Simulation summary

1. tetragonal Ti2Si3C5 (I-4m2), substitutional Ta on the Ti site (Ta_{Ti}), 1 in 10: GGA-PBEsol substitution energy 0.3 eV
2. tetragonal TaSiTe (P4/nmm), substitutional I on the Te site (I_{Te}), 1 in 8: r2SCAN+rVV10 substitution energy 0.5 eV
3. NiAs-type TiS, substitutional In on the Ti site (In_{Ti}), 1 in 18: rMS-RPBEl (remark: doubtful: it includes the strain energy of another functional's geometry) substitution energy 4.2 eV
4. CsSrCl3 (P4/mbm), Se substituting for Cl (2-fold site), 1 in 18: r²SCAN substitution energy 3.2 eV